{"compound": "Mg4SbPN6", "space_group": "Cm, no. 8", "method": "PET-OMAD-S (machine-learned potential)", "remark": "without LO-TO splitting", "highest zone-center phonon [cm⁻¹]": 928}
{"compound": "Ta6O", "space_group": "C2/m, no. 12", "system": "P = 10 GPa", "method": "PBEsol", "density of states within about 0.2 eV of the Fermi level [states/eV per atom]": 0.504}
{"compound": "NaMgIrH6", "space_group": "F-43m, no. 216", "method": "r2SCAN", "remark": "without LO-TO splitting", "highest zone-center phonon [cm⁻¹]": 2161}
{"compound": "RuIrAu2", "space_group": "I-4m2", "method": "HSE12s", "remark": "without LO-TO splitting", "highest zone-center phonon [cm⁻¹]": 197}
{"compound": "BaSrAuP", "space_group": "F-43m, no. 216", "method": "LDA", "elastic constant C44 [GPa]": 22.61, "Poisson's ratio (Hill average)": 0.278, "longitudinal speed of sound in a polycrystal [km/s]": 3.540, "transverse speed of sound in a polycrystal [km/s]": 1.963, "elastic Debye temperature [K]": 218.1}
{"compound": "ZrVSi2O7", "space_group": "C2", "method": "HSE06", "calculated band gap [eV]": 2.82}
{"compound": "Sr3SnSe4", "space_group": "Cmmm, no. 65", "method": "PET-OMAD-S (machine-learned potential)", "volume [Å³ per atom]": 29.1}
{"compound": "Pd2MgCu3", "space_group": "P4/mmm, no. 123", "system": "at the lattice parameters of Pd2AgCu3", "method": "WC", "density of states within about 0.2 eV of the Fermi level [states/eV per atom]": 0.341}